First-principles data

[PBE+D3(BJ)] hexagonal W₃VS₈ (P-6m2), -0.75% (0001) biaxial strain: density of states within about 0.4 eV of the Fermi level = 0.163 states/eV per atom, spin polarisation near the Fermi level = -20.05 %, largest spin moment on one atom = 0.700 μB, energy relative to the unstrained cell = 1.880 meV/atom, mean in-plane stress, positive in tension = -2.196 GPa
[DFT (PBEsol)] tetragonal TiTaNbCo₉ (P4mm), (001)-plane biaxial strain: +2%, cell clamped out of plane: density of states within about 0.4 eV of the Fermi level = 1.245 states/eV per atom
[PBE+D3(BJ)] orthorhombic NiNb₂S₅ (Cmcm): density of states within about 0.4 eV of the Fermi level = 0.281 states/eV per atom
[vdW-DF-C09] SbVTe4 (Pmn21), -1% biaxial strain in the (001) plane: density of states within about 0.4 eV of the Fermi level = 0.715 states/eV per atom
[DFT (PBE)] rhombohedral IrCo (R-3m): density of states within about 0.4 eV of the Fermi level = 1.240 states/eV per atom, largest spin moment on one atom = 1.605 μB
[r2SCAN meta-GGA] monoclinic HfZrTi₄N₆ (C2/m), uniaxially strained by +2.4% along [001]: density of states within about 0.4 eV of the Fermi level = 0.379 states/eV per atom, energy relative to the unstrained cell = 7.356 meV/atom, uniaxial stress, positive in tension = 9.463 GPa
[r2SCAN+D4] cubic CsSe₂O₆ (Fd-3m): density of states within about 0.4 eV of the Fermi level = 0.061 states/eV per atom, shear modulus (Hill average) = 96.14 GPa, Young's modulus (Hill average) = 233.4 GPa, elastic constant C11 = 261.3 GPa, elastic constant C12 = 72.41 GPa, elastic constant C13 = 74.69 GPa
[WC] hexagonal GaWN₂ (P6₃/mmc), keeping the FeWN₂ lattice: density of states within about 0.4 eV of the Fermi level = 0.348 states/eV per atom
[r2SCAN meta-GGA] cubic Fe₃O₄, at 4 gigapascals: density of states within about 0.4 eV of the Fermi level = 0.407 states/eV per atom, spin polarisation near the Fermi level = -83.16 %, largest spin moment on one atom = 3.758 μB; vs observed: Fe3O4 (Fd-3m) at ambient pressure: ordered moment = 4 μB (powder, for Fe, 298 K, A (tetrahedral) site, room temperature uncertain)
[DFT (PBE)] La2TiAl3O9 (Cmmm): density of states within about 0.4 eV of the Fermi level = 0.167 states/eV per atom, spin polarisation near the Fermi level = 99.79 %, largest spin moment on one atom = 0.966 μB
[DFT (PBEsol)] cubic ThGa₁₂ (Fm-3m): density of states within about 0.4 eV of the Fermi level = 0.386 states/eV per atom, shear modulus (Hill average) = 22.13 GPa, Young's modulus (Hill average) = 59.44 GPa, elastic constant C11 = 74.34 GPa, elastic constant C12 = 57.64 GPa, elastic constant C44 = 41.47 GPa
[PBE+D3(BJ)] rhombohedral SbB₅N₆ (R32), keeping the AlB₅N₆ lattice (remark: doubtful): density of states within about 0.4 eV of the Fermi level = 0.376 states/eV per atom
[rSCAN] cubic PbInO₃ (Pm-3m) (remark: doubtful): density of states within about 0.4 eV of the Fermi level = 0.704 states/eV per atom
[r2SCAN+D3(BJ)] trigonal As₂AlB₃N₆ (P3m1), at 2 gigapascals: density of states within about 0.4 eV of the Fermi level = 0.176 states/eV per atom
[SCAN] tetragonal FeCo₂PtAl₈ (P4/mmm), at 4 gigapascals: density of states within about 0.4 eV of the Fermi level = 0.538 states/eV per atom
[DFT (PBEsol)] orthorhombic TiVO₄ (Pmn2₁): density of states within about 0.4 eV of the Fermi level = 0.310 states/eV per atom, spin polarisation near the Fermi level = 90.15 %, largest spin moment on one atom = 0.768 μB